With MS-PBEl, we obtain for Ti$_{3}$Nb [#38] (remark: doubtful: it includes the strain energy of another functional's geometry) an enthalpy of formation of 0.06 eV/atom.

With r²SCAN+SOC, we obtain for Mg2RhAu [Fm-3m] an enthalpy of formation of -0.57 eV/atom.

With r2SCAN meta-GGA, we obtain for HfNbTa$_2$O$_8$ [Pmmm] an enthalpy of formation of -3.05 eV/atom.

With optB88-vdW, we obtain for a freestanding sheet of WMoSe$_{2}$Te$_{2}$ [#8] (1 layer) (remark: doubtful: it includes the strain energy of another functional's geometry) an enthalpy of formation of -0.21 eV/atom.